Simulation summary

- Sc$_2$Te$_3$(10$\bar{1}$) surface (P2$_1$/m, No. 11), Te-terminated, with Te and Sc beneath, from the bulk band edges: r2SCAN+rVV10 EA 4.7 eV
- ScVO4 (Cmcm), (112) surface, ending in O over O, O and VO: r²SCAN energy of occupied surface states above the valence band maximum 0.65 eV, directionally averaged tensile surface stress 1.7 N/m